Simulation summary

CaAuO2 (C2/m); r2SCAN; formation energy: -1.74 eV/atom
Mg2ZnAl (P63/mmc, No. 194); optB88-vdW (remark: doubtful: it includes the strain energy of another functional's geometry); formation energy: 0.00 eV/atom